Calculated properties

- cubic Ta2NbMo [Fm-3m]: DFT (r2SCAN) plasma energy 8.36 eV, Fermi-surface rms average of v_F 6.64 ×10⁵ m/s, resistivity–mean free path product (ρλ) 4.96 ×10⁻¹⁶ Ω m²
- BiSbTe3 [P2/m]: r2SCAN+rVV10 mean Bader effective charge Q_B of Bi 0.77 e, mean Bader effective charge Q_B of Sb 0.61 e, mean Bader effective charge Q_B of Te -0.46 e